Computed values

crystal	method	remark	result
GeO2, doped with 10^15.5 cm⁻³ Al, grown at 1000 °C with anion share 1 and 10^0 bar of hydrogen, annealed at 1000 °C	our DFT code (r2SCAN)	hydrogen from H2 or its compound with the anion, whichever gives it the lower chemical potential	Fermi energy ε_F at a temperature of 300 K 0.246 eV; acceptor depth 0.112 eV; solute supersaturation Δμ -2.21 eV
GaN, doped with 10^17.6 cm⁻³ Mg, grown at 1250 °C with anion share 1 and 10^0 bar of hydrogen	our DFT code (r2SCAN)	hydrogen from H2 or its compound with the anion, whichever gives it the lower chemical potential	Fermi energy ε_F at a temperature of 300 K 0.188 eV
SnO2 doped with gallium (10^16.65 atoms/cm³) and bismuth (10^16 atoms/cm³) and grown in 10^0 bar of hydrogen at 1300 °C and anion share 1	our DFT code (r2SCAN)	hydrogen from H2 or its compound with the anion, whichever gives it the lower chemical potential	Fermi energy ε_F at a temperature of 300 K 0.197 eV; acceptor depth 0.147 eV; log₁₀ of the charge carried by compensating defects in e per cm³ 16.02; log₁₀ of the solute saturation concentration in cm⁻³ 19.72; solute supersaturation Δμ -1.29 eV
ZnO, doped with 10^18.3 cm⁻³ Li, grown at 1300 °C with anion share 1 and 10^0 bar of hydrogen	VASP (PBEsol)	hydrogen from H2 or its compound with the anion, whichever gives it the lower chemical potential	Fermi energy ε_F at a temperature of 300 K 0.162 eV; acceptor depth 0.234 eV; log₁₀ of the charge carried by compensating defects in e per cm³ 12.85; log₁₀ of the solute saturation concentration in cm⁻³ 21.48; solute supersaturation Δμ -1.53 eV
GaN doped with magnesium (10^15.7 cm⁻³) and indium (10^19 cm⁻³) and annealed at 850 °C following growth at 1400 °C in 10^0 bar of hydrogen with anion share 1	our DFT code (r2SCAN)	hydrogen from H2 or its compound with the anion, whichever gives it the lower chemical potential	Fermi energy ε_F at a temperature of 300 K 0.263 eV; acceptor depth 0.218 eV
AlN with Mg impurities at 10^19 cm⁻³, grown at 1400 °C under conditions corresponding to 1 on a scale from anion-poor (0) to anion-rich (1)	our DFT code (r2SCAN)	-	Fermi energy ε_F at a temperature of 300 K 0.159 eV; acceptor depth 0.309 eV; solute supersaturation Δμ -0.222 eV
Ga2O3, doped with 10^18 cm⁻³ Mg, grown at 800 °C with anion share 1	our DFT code (r2SCAN)	-	Fermi energy ε_F at a temperature of 300 K 0.276 eV; acceptor depth 0.385 eV
SnO2 incorporating 45% GeO2 and 10^15.3 gallium atoms per cm³, grown at 1000 °C with anion share 0.8 under a hydrogen pressure of 10^0 bar and subsequently heat-treated at 900 °C	our DFT code (r2SCAN)	hydrogen from H2 or its compound with the anion, whichever gives it the lower chemical potential	Fermi energy ε_F at a temperature of 300 K 0.258 eV; acceptor depth 0.131 eV; log₁₀ of the solute saturation concentration in cm⁻³ 19.07; solute supersaturation Δμ -1.38 eV
Mg-doped (10^16.5 cm⁻³) cubic GaN alloyed with 20% cubic AlN, grown at 1200 °C under 10^−2 bar of hydrogen with an anion share of 1 and then annealed at 600 °C	our DFT code (r2SCAN)	hydrogen from H2 or its compound with the anion, whichever gives it the lower chemical potential	Fermi energy ε_F at a temperature of 300 K 0.222 eV